First-principles data

| compound | case | method | remark | atomic charge of the reacting Zn atom at the transition state from Bader analysis [e] | atomic charge of the reacting F atom at the transition state from Bader analysis [e] | atomic charge of the reacting Si atom at the transition state from Bader analysis [e] | atomic charge of the reacting Cl atom at the transition state from Bader analysis [e] |
|---|---|---|---|---|---|---|---|
| fluorinated ZnO(10-10) in the wurtzite structure, 11.9×10¹⁴ F/cm² | ligand transfer F* + SiH2Cl2 → Cl* + SiH2FCl, which hands Cl to a top Zn atom (originally bonded to 4 F and 1 O), 1.34 nm² cell | r²SCAN+rVV10 | the surface is metastable, as it has a lower form | 1.42 | -0.86 | 2.93 | -0.68 |